Calculated properties

orthorhombic barium manganese oxide (Ba8Mn8O23) (space group Amm2, no. 38) / r2SCAN+U / Pugh's ductility index (B/G): 2.17 / P-wave velocity VP: 5.21 km s⁻¹ / transverse acoustic velocity: 2.78 km s⁻¹ / Debye velocity: 3.11 km s⁻¹ / Debye temperature: 386 K / amorphous limit of the lattice thermal conductivity: 1.0 W/m-K